tetragonal Co₂CuAl₂ in I4mm by HSE06 (remark: doubtful: it includes the strain energy of another functional's geometry) -> formation energy from the elements -0.19 eV per atom